When gamma-tellurium(IV) oxide [#19] (+1% uniaxial strain parallel to [001]) is calculated with DFT (PBEsol), the calculated band gap is 2.88 eV. Measurements on unstrained TeO2 (α, P41212) find an optical gap of 3.75 eV.
We ran TPSS on Fe1 Rh2 Ti3 [#123] and found that its calculated band gap is 0.00 eV.